Simulation summary

orthorhombic magnesium germanium nitride in Pna2_1, #33, (100) facet, thickness t = 8.2 Å
functional: DFT-PBEsol
electron affinity (EA): 3.53 eV